DFT (PBE) predicts that a Mo dopant on a W site in C4Ta2WZr (Cmmm, No. 65) (substitution level 1/4) has an energy of substitution of -0.1 eV.